Within PBEsol, InAl₃As₃Sb [Cm] is found to have a mean electron effective mass of 0.08 m_e. Within optB88-vdW, the (110) surface of AgInSn₂ [P4/mmm] (t_film = 11.7 Å) is found to have a work function of 4.2 eV. Neutral antisite gallium on the gold sublattice (Ga_Au) (site 2 of 4) in Au₄Ga₃Sn₃ [P3m1] (40-site supercell) was studied in PBEsol, where its density of states within about 0.4 eV of the Fermi level equals 0.342 states/eV per atom. Within HSE06, the (010) surface of Ag2HgSiSeTe3 [Cm] (8.8 Å film) is found to have a surface energy of 0.2 J/m2. Within MACE-MPA-0 (machine-learned potential), SrMgZnAuGa₂ [C2/m] is found to have a formation energy of -0.5 eV/atom. HfSe₃ [P2₁/m] was studied in optPBE-vdW, where its density of states within about 0.4 eV of the Fermi level equals 0.130 states/eV per atom. Within PET-OMat-S (machine-learned potential), the (0001) surface of Sc4Ir2Rh [R-3m] (21.9 Å film) is found to have a surface energy of 1.0 J/m2. PbGe₂Se₃ [Cmcm] was studied in r2SCAN+rVV10 (remark: doubtful: the cell and its end members may not have kept one structure), where its energy of mixing from PbSe and GeSe in the P63/mmc structure equals 21.73 meV/atom.